First-principles data

PBEsol on HSE06 geometries predicts that the model's 22 Ge atoms bonded to four O in the amorphous GeO2 in a stack of structural model 2 of GeO2 on (001)-oriented Ge (remark: atoms' shifts narrowly missed their lab check; one small model of the interface; includes this model's interface dipole) has a mean initial-state Ge 2p binding-energy shift (relative to the mean line inside the Ge) of 0.09 eV, a lowest initial-state Ge 2p binding-energy shift (relative to the mean line inside the Ge) of -0.12 eV and a highest initial-state Ge 2p binding-energy shift (relative to the mean line inside the Ge) of 0.32 eV.